{"formula": "isolated neutral C–Ir atom pair", "case": "pair energy minus the sum of the isolated-atom energies, lowest state found", "xc": "scalar-relativistic MP2", "remark": "not checked against measurements", "V(r = 0.5 Å) [eV]": 703.8, "V(r = 0.6 Å) [eV]": 391.0, "V(r = 0.7 Å) [eV]": 219.3}
{"formula": "an isolated pair of neutral Cu and Pb atoms", "case": "lowest electronic state found, relative to the separate atoms", "xc": "scalar-relativistic Hartree-Fock", "remark": "not checked against measurements", "V(r = 0.35 Å) [eV]": 8328.1, "V(r = 0.4 Å) [eV]": 5714.1, "V(r = 0.45 Å) [eV]": 4046.2, "V(r = 0.5 Å) [eV]": 2910.4, "V(r = 0.6 Å) [eV]": 1535.0, "V(r = 0.7 Å) [eV]": 858.3}
{"formula": "isolated neutral Na–Y atom pair", "case": "pair energy minus the sum of the isolated-atom energies, lowest state found", "xc": "scalar-relativistic PBE0", "remark": "not checked against measurements", "V(r = 1.1 Å) [eV]": 57.62, "V(r = 1.2 Å) [eV]": 40.43, "V(r = 1.3 Å) [eV]": 28.45, "V(r = 1.4 Å) [eV]": 20.07, "V(r = 1.5 Å) [eV]": 14.09, "V(r = 1.6 Å) [eV]": 9.854}
{"formula": "isolated neutral Cr–Ru atom pair", "case": "pair energy minus the sum of the isolated-atom energies, lowest state found", "xc": "scalar-relativistic LDA", "remark": "not checked against measurements", "V(r = 2 Å) [eV]": -4.181}
{"formula": "isolated neutral Cl–Cr atom pair", "case": "pair energy minus the sum of the isolated-atom energies, lowest state found", "xc": "scalar-relativistic ωB97M-V", "remark": "not checked against measurements", "V(r = 0.5 Å) [eV]": 842.4, "V(r = 0.6 Å) [eV]": 496.3, "V(r = 0.7 Å) [eV]": 298.9, "V(r = 0.8 Å) [eV]": 176.4, "V(r = 0.9 Å) [eV]": 106.6, "V(r = 1 Å) [eV]": 68.06}
{"formula": "isolated neutral K–Kr atom pair", "case": "pair energy minus the sum of the isolated-atom energies, lowest state found", "xc": "scalar-relativistic CCSD(T)", "remark": "not checked against measurements", "V(r = 0.9 Å) [eV]": 207.7, "V(r = 1 Å) [eV]": 141.2, "V(r = 1.1 Å) [eV]": 97.82, "V(r = 1.2 Å) [eV]": 69.98, "V(r = 1.3 Å) [eV]": 51.00, "V(r = 1.4 Å) [eV]": 37.97}
{"formula": "an isolated pair of neutral Ru and Hg atoms", "case": "lowest electronic state found, relative to the separate atoms", "xc": "scalar-relativistic MP2", "remark": "not checked against measurements", "V(r = 0.4 Å) [eV]": 7956.8, "V(r = 1 Å) [eV]": 278.8, "V(r = 1.1 Å) [eV]": 178.5, "V(r = 1.2 Å) [eV]": 116.8, "V(r = 1.3 Å) [eV]": 76.82, "V(r = 1.4 Å) [eV]": 50.31}
{"formula": "isolated neutral Cl–Re atom pair", "case": "pair energy minus the sum of the isolated-atom energies, lowest state found", "xc": "scalar-relativistic MP2", "remark": "not checked against measurements", "V(r = 0.9 Å) [eV]": 209.6}
{"formula": "isolated neutral K–Pb atom pair", "case": "pair energy minus the sum of the isolated-atom energies, lowest state found", "xc": "scalar-relativistic CCSD(T)", "remark": "not checked against measurements; lacks spin-orbit coupling, which matters here", "V(r = 1 Å) [eV]": 190.8, "V(r = 1.1 Å) [eV]": 129.5, "V(r = 1.2 Å) [eV]": 89.30, "V(r = 1.3 Å) [eV]": 62.20, "V(r = 1.4 Å) [eV]": 43.58, "V(r = 1.5 Å) [eV]": 30.68}
{"formula": "isolated neutral C–F atom pair", "case": "pair energy minus the sum of the isolated-atom energies, lowest state found", "xc": "scalar-relativistic LDA", "remark": "not checked against measurements", "V(r = 0.25 Å) [eV]": 836.0, "V(r = 0.3 Å) [eV]": 580.1, "V(r = 0.35 Å) [eV]": 416.6, "V(r = 0.4 Å) [eV]": 297.7, "V(r = 0.45 Å) [eV]": 210.8, "V(r = 0.5 Å) [eV]": 148.0}
{"formula": "an isolated pair of neutral Ar and Pt atoms", "case": "lowest electronic state found, relative to the separate atoms", "xc": "scalar-relativistic Hartree-Fock", "remark": "not checked against measurements; lacks spin-orbit coupling, which matters here", "V(r = 1 Å) [eV]": 146.1, "V(r = 1.1 Å) [eV]": 93.74, "V(r = 1.2 Å) [eV]": 61.23, "V(r = 1.3 Å) [eV]": 40.31, "V(r = 1.4 Å) [eV]": 26.54, "V(r = 1.5 Å) [eV]": 17.43}
{"formula": "isolated neutral S–Pd atom pair", "case": "pair energy minus the sum of the isolated-atom energies, lowest state found", "xc": "scalar-relativistic CCSD(T)", "remark": "not checked against measurements", "V(r = 0.6 Å) [eV]": 770.8, "V(r = 0.7 Å) [eV]": 468.9, "V(r = 0.8 Å) [eV]": 285.7, "V(r = 0.9 Å) [eV]": 170.2, "V(r = 1 Å) [eV]": 102.1, "V(r = 1.1 Å) [eV]": 62.00}
{"formula": "an isolated pair of neutral Cl and Hf atoms", "case": "lowest electronic state found, relative to the separate atoms", "xc": "scalar-relativistic CCSD(T)", "remark": "not checked against measurements; lacks spin-orbit coupling, which matters here", "V(r = 1.6 Å) [eV]": 6.334, "V(r = 1.8 Å) [eV]": -0.891, "V(r = 2 Å) [eV]": -3.974}
{"formula": "isolated neutral Al–Zr atom pair", "case": "pair energy minus the sum of the isolated-atom energies, lowest state found", "xc": "scalar-relativistic r2SCAN", "remark": "not checked against measurements", "V(r = 0.5 Å) [eV]": 1052.4, "V(r = 0.6 Å) [eV]": 587.4, "V(r = 0.7 Å) [eV]": 354.1, "V(r = 0.8 Å) [eV]": 229.9}
{"formula": "isolated neutral N–Bi atom pair", "case": "pair energy minus the sum of the isolated-atom energies, lowest state found", "xc": "scalar-relativistic r2SCAN", "remark": "not checked against measurements", "V(r = 0.5 Å) [eV]": 952.1, "V(r = 0.6 Å) [eV]": 538.2, "V(r = 0.7 Å) [eV]": 317.1}
{"formula": "isolated neutral Be–O atom pair", "case": "pair energy minus the sum of the isolated-atom energies, lowest state found", "xc": "scalar-relativistic ωB97M-V", "remark": "not checked against measurements", "V(r = 0.25 Å) [eV]": 515.3, "V(r = 0.3 Å) [eV]": 341.5, "V(r = 0.35 Å) [eV]": 236.9, "V(r = 0.4 Å) [eV]": 171.4, "V(r = 0.45 Å) [eV]": 128.9, "V(r = 0.5 Å) [eV]": 100.2}